Computed values

Compound, Space group, Functional, Remark, Electron Fermi-surface complexity factor calculated with the HSE06 hybrid functional, HSE06 conduction-band effective mass in the light-mass direction [m_0], "me* (HSE06, heaviest direction) [m_0]", Minimum vertical separation between the two lowest conduction bands near the CBM (HSE06) [eV], Assured Fermi surface complexity factor for electrons from HSE06, Assured electron density-of-states effective mass (HSE06) [m_0]
niobium molybdenum oxide NbMo2O6, "P42/mnm, no. 136", HSE06, without spin-orbit coupling, 0.9, 0.84, 0.96, 0.50, 0.9, 0.79
Cu2ZnSnS4, I-42m, HSE06, -, 0.9, 0.19, 0.19, 1.65, 0.9, 0.18
silver mercury tin selenide Ag4Hg3Sn2Se9, "P1, no. 1", HSE06, -, 0.9, 0.15, 0.20, 0.99, 0.9, 0.16
Nb2AsO6F, "Imma, no. 74", HSE06, -, 0.9, 0.60, 1.06, 0.38, 0.9, 0.73
GeAs4Se7, "P-3m1, no. 164", HSE06, -, 1, 0.16, 0.80, 0.21, 1, 0.21
BaGa2As2O7, R32, HSE06, -, 4.5, 1.34, 8.11, 0.68, 4.5, 5.07
orthorhombic ZnSiN2, -, HSE06, -, 1, 0.34, 0.39, 1.9, 1, 0.35
bismuth aluminum sulfide BiAl2S4, "P4/nnc, no. 126", HSE06, -, 1.5, 2.55, 3.06, 0.00, 1.5, 3.79
chalcopyrite ZnSiAs2, "I-42d, no. 122", HSE06, -, 2, 0.30, 0.55, 0.15, 1.3, 0.43
Ge-I, -, HSE06, -, 10.0, 0.12, 0.12, 2.21, 1, 0.06
silver zinc gallium selenide AgZn2GaSe4, "I-42m, no. 121", HSE06, -, 0.9, 0.13, 0.13, 1.72, 0.9, 0.13
silver zinc gallium sulfide AgZnGaS3, "Cm, no. 8", HSE06, -, 1, 0.18, 0.24, 1.67, 1, 0.20